r²SCAN+rVV10 predicts that the reaction C3H9Si* + H2 → C3H10Si + H* at a full inhibitor layer of hexamethyldisilazane (bound by SiMe3(NHSiMe3) + H* → SiC3H9* + SiC3H11N; 2.8 per nm²) on amorphous SiO2 with 4.1 OH per 100 Å² of surface (1.45 nm² supercell) (remark: one patch of a glass that a learned potential made; the slab has a lower form) has a H-O distance of the bond formed in the reaction, in the product geometry of 0.96 Å.